First-principles data

1. Ca4SeSF4 [Cmmm]: r2SCAN+SOC enthalpy of formation -3.4 eV per atom
2. Sc6O [P-31m]: PBEsol (remark: without LO-TO splitting) highest phonon wavenumber at q = 0 (without LO–TO splitting) 376 cm⁻¹
3. InGaAl4N3P3 [Cm], uniaxial ε_[100] = +3%, ε_⊥ = 0: HSE06 calculated bandgap energy 0.8 eV
4. HfMoN2 [Pmma]: r²SCAN electronic density of states near the Fermi level (within about 0.2 eV) 0.239 states/eV per atom
5. LiScSSe [P3m1]: r²SCAN (remark: without LO-TO splitting) highest phonon wavenumber at q = 0 (without LO–TO splitting) 403 cm⁻¹
6. 2H-MoTe2 [P63/mmc], +2% biaxial strain in the (0001) plane: PBEsol on HSE06 bands+SOC electron mobility (directional average, 300 K) 129.1 cm²/(V s), electron mobility (strain-plane average, 300 K) 193.4 cm²/(V s), 300 K electron mobility, perpendicular to the plane of strain 0.477 cm²/(V s), isotropically averaged hole mobility (T = 300 K) 110.2 cm²/(V s), average μ_h in the strain plane at 300 K 138.7 cm²/(V s), μ_h,⊥ (⊥ to strained plane, T = 300 K) 53.23 cm²/(V s)
7. SnGe8Si3 [Pmm2]: HSE06 calculated minimum vertical band gap 0.680 eV, harmonic average of the effective mass of holes over crystal directions 0.117 m₀
8. GaAlB2N4 [Cm]: PBEsol static relative permittivity 10